Calculated properties

Within RPBE ΔSCF on r2SCAN+rVV10 geometries, a surface Mo atom (bonded to 2 O and 10 Mo, and to C of the adsorbate; 1.2 Å below the adsorbate-free surface's top heavy atom) beside reacted W(CO)6 (split into C5O5W (on Mo and O) and CO (on Mo)) on Mo(110) slab with a p(2×1) array of O adatoms in threefold-coordinated hollows (½ monolayer) (coverage 0.89 per nm²) (remark: its lab check passed, but had no case like this; other products may be lower) is found to have a core-level Mo 3d5/2 binding energy (from the Fermi level, calibrated to one measured line) of 228.16 eV and a core-level Mo 3d5/2 binding-energy shift (relative to the substrate's own line) of 0.26 eV.

a bilayer of α-In2Se3 (fourfold side up) on α-In2Se3 (fourfold side down) in AbBcA BaCcB stacking (sites lettered from the bottom, anions in capitals, in an applied vertical field D/ε0, positive upward, atoms held fixed) was studied in LDA (remark: not checked against measurements), where its computed band gap at -2 V/nm equals 0.441 eV, its computed band gap at -1 V/nm equals 0.479 eV, its computed band gap at -0.4 V/nm equals 0.488 eV, its computed band gap at 0 V/nm equals 0.491 eV, its computed band gap at 0.4 V/nm equals 0.491 eV and its computed band gap at 1 V/nm equals 0.485 eV.

pseudomorphic Mo on Pd(100) was studied in RPBE (remark: the same calculation in r2SCAN+rVV10 missed its lab check on wetting; the program warned about an electronic state; the slab's magnetism may be an artefact), where its energy per atom to add monolayer 1 from the unstrained bulk metal (negative if it wets) equals 0.91 eV, its energy per atom to add monolayer 2 from the unstrained bulk metal equals -0.07 eV, its change in surface energy from the first monolayer, against the bulk metal equals 1.83 J/m², its binding energy per atom of the first monolayer against free atoms (positive if bound) equals 4.74 eV and its energy per atom to bury the first monolayer under the substrate's top layer equals -1.32 eV.

Within PBEsol, Ca3Au4 (R-3, no. 148) (r2SCAN structure) is found to have a ballistic conductance per area (across the (0001) plane) of 0.350 ×10¹⁵ S/m², a ballistic conductance per area (across the (10-10) plane) of 0.317 ×10¹⁵ S/m², a ballistic conductance per area (across the (11-20) plane) of 0.315 ×10¹⁵ S/m² and a ballistic conductance per area (across the (10-11) plane) of 0.349 ×10¹⁵ S/m².